At the r²SCAN+rVV10 level, a shorted capacitor of polar (Pca21) Hf0.5Zr0.5O2 (001) on Ti-ended TiN(111) and under Mo(110) (8 cation planes thick, ordered alloy, rock-salt TiN and bcc Mo strained to fit the film, abrupt single-domain model, polarization counted from cubic fluorite, polarized toward the top interface, at the interface that the polarization points toward) (remark: not checked against measurements) shows a 2D density of Hf(film)···Mo(electrode) close contacts of 13.9 per nm², a closest Hf(film)···Mo(electrode) contact of 2.80 Å and an interatomic distance averaged over Hf(film)···Mo(electrode) contacts of 3.25 Å.